DFT results

1. heavily hafnium-doped ZnO (P63mc, 2.78% of the zinc replaced, 1.2×10²¹ dopant atoms/cm³), periodic array of neutral dopants, at the undoped r2SCAN lattice, no spin-orbit coupling: HSE06 on r2SCAN geometries (remark: not checked against measurements) zone-folding-corrected Fermi velocity ratio vF(doped)/vF(undoped band) 1.03, Fermi-surface spectral weight of the unfolded band 98 %, site-projected band weight on Hf (Fermi surface) 1.3 %, band weight on replaced host atom (undoped, at FS) 1.2 %